Computed values

With DD-PBE0 on HSE06 geometries, we obtain for the germanium-carbon pair (Ge_Al–C_N) in AlN (charge +1, spin 1/2, about Cs symmetry, nucleus: N with 4 Al at 1.86 to 1.91 Å, 3.15 Å from the atom with the most spin, mean of 2 alike) (remark: the sign means little, as η is near 1) a quadrupole coupling eQVzz/h of ¹⁴N of 0.16 MHz.

With r2SCAN on HSE06 geometries, we obtain for Si on B's site next to interstitial H in BN in F-43m (charge +1, spin 1/2, about C3v symmetry, nucleus: N with 3 B at 1.57 Å and 1 Si at 1.70 Å, 3.32 Å from the atom with the most spin) (remark: this charge is never the stable one) a quadrupole coupling eQVzz/h of ¹⁴N of -0.67 MHz and a net spin on the atom (in its Voronoi cell) of 0.005 electrons.

Calculations on substitutional bismuth on the silicon site in β-Si3N4 (charge 0, spin 1/2, about Cs symmetry, nucleus: N with 2 Si at 1.67 to 1.69 Å and 1 Bi at 2.11 Å, with the most spin, mean of 2 alike) with r2SCAN on HSE06 geometries (remark: this charge is never the stable one) yield a quadrupole coupling eQVzz/h of ¹⁴N of -2.27 MHz and a net spin on the atom (in its Voronoi cell) of 0.219 electrons.

Calculations on Pd on Ga's site in wurtzite GaN in P63mc (charge 0, spin 3/2, about C3v symmetry, nucleus: N with 4 Ga at 1.94 to 1.95 Å, 4.92 Å from the atom with the most spin, mean of 3 alike) with r2SCAN on HSE06 geometries yield a quadrupole coupling eQVzz/h of ¹⁴N of 0.07 MHz and a net spin on the atom (in its Voronoi cell) of 0.016 electrons.